DFT results

[HSE] orthorhombic Cs₃TaSe₃Te (Cmc2₁), at the lattice parameters of Rb₃TaSe₃Te: calculated direct band gap = 2.849 eV